| crystal | system | theory | remark | result |
|---|---|---|---|---|
| reaction of RuO(OH)₂F₂ with H₂O to form RuO(OH)₃F and HF in the gas phase | - | transition-state theory with Eckart tunneling on CCSD(T)//ωB97X-D3(BJ) | the same calculation in ωB97M-V missed its lab check on rates; its basis overbinds saddles with such heavy atoms, so the barrier is probably too low | decadic logarithm of the reaction rate constant in cm³ per molecule per second at 100 °C in the high-pressure limit -16.3; decadic logarithm of the reaction rate constant in cm³ per molecule per second at 200 °C in the high-pressure limit -15.8; decadic logarithm of the reaction rate constant in cm³ per molecule per second at 300 °C in the high-pressure limit -15.4; decadic logarithm of the reaction rate constant in cm³ per molecule per second at 400 °C in the high-pressure limit -15.1 |
| a-InZnO (In:Zn = 1:2) | Zn atom (with a share of the trapped electrons; neighbours O at 2.00, 2.08 and 2.24 Å; nearest metal Zn at 2.44 Å; 1.53 Å from the defect) at an O vacancy (charge 0; the missing O was bonded to 3 Zn; nearest metals Zn at 1.5 Å, Zn at 1.7 Å, Zn at 1.7 Å, Zn at 2.9 Å and Zn at 3.2 Å) | DFT (r2SCAN) | not checked against measurements; a learned potential made the glass; with the core hole its sign may differ | initial-state Zn 1s core-level binding energy shift relative to the Zn average in the defect-free film 1.02 eV; initial-state Zn 1s core-level binding energy shift relative to the same atom in the defect-free structure 0.86 eV |
| t-ZrO₂ (space group P42/nmc) with uncompensated vacancies on 1.56% of the O sublattice | clamping: polar-phase (001) plane at +2% biaxial strain, orientation: lowest in energy for this phase, cell: Zr₃₂O₆₃ | DFT (LDA) | the same calculation in r2SCAN+rVV10 missed its lab check; the tetragonal cell is distorted, and is tetragonal only on average | energy relative to the polar orthorhombic Pca2_1 film -17.0 meV per formula unit |
| amorphous In-Ga-Zn oxide (In:Ga:Zn = 1:2:1) | Ga atom (bonded to 4 O at 1.84 to 1.93 Å), defect-free, quenched sample 6 | DFT (r2SCAN) | such values missed their lab check; a learned potential made the glass | ⁷¹Ga NMR quadrupolar coupling parameter C_Q 22.8 MHz; asymmetry parameter of the nuclear quadrupole interaction 0.89 |
| hydroxylated cubic bixbyite In₂O₃(111) (3.4 bridging OH/nm²) | surface O atom (bonded to H and In, and to Zn of the adsorbate; 0.8 Å above the adsorbate-free surface's top heavy atom) beside the adsorbed product of the step O-ZnEt* + H2O → O-Zn(OH)* + C2H6 (earlier: ZnEt2 binds at O-H and loses Et as C2H6), θ = 0.56 nm⁻² | r2SCAN+rVV10 | the product may have lower forms | interatomic distance between bonded O and H atoms 0.96 Å; interatomic distance between bonded O and In atoms 2.25 Å; O(surface)-Zn(adsorbate) bond distance 1.91 Å |
| (111) face of bare palladium | ordered monolayer of the phosphonic acid C18H39O3P (R-PO(OH)2 → RPO3H* + ½ H2, R = octadecyl), 5.09 molecules/nm², 1 per cell | BEEF-vdW on rev-vdW-DF2 geometries | not checked against measurements; r2SCAN+rVV10's magnetism here may be an artefact | monolayer formation energy per molecule from the uncoated substrate and the vapor (negative values favorable) -1.06 eV; bare-surface work function Φ0 5.48 eV |
| reaction RhO(EtCp)* → Rh(EtCp)* + O* on Rh(100) | - | harmonic transition-state theory on r2SCAN+rVV10//rev-vdW-DF2 | the same calculation in rev-vdW-DF2 missed its lab check on barriers | log10 of the reverse rate constant in s⁻¹ at 300 °C, per site at unit coverages 9.1 |
| dissociation of adsorbed SiH₃CH₃ into adsorbed SiH₂CH₃ and adsorbed H on the Si-terminated (011) surface of PtSi (b < a < c setting) precovered with 15.8 Si per nm² | simulation cell of 1.58 nm² in the surface plane | harmonic transition-state theory on rev-vdW-DF2 | this method missed its lab check on clean surfaces' barriers; the surface itself rearranges; the search may have missed a lower arrangement of the layer | log10 of the forward rate constant in s⁻¹ at 200 °C 4.6; log10 of the forward rate constant in s⁻¹ at 300 °C 5.8; log10 of the forward rate constant in s⁻¹ at 400 °C 6.7; log10 of the reaction probability per gas-surface collision at 300 °C -6.2 |